| Crystal | Symmetry | Functional | Remark | Hole conductivity effective mass (directional harmonic mean) [m₀] |
|---|---|---|---|---|
| Rb₃ScBr₆ | R3̄ | DFT-PBEsol | doubtful | 4.034 |
| ordered In₀.₄Ga₀.₄Al₀.₂Sb | Imm2 | DFT-r2SCAN | - | 0.072 |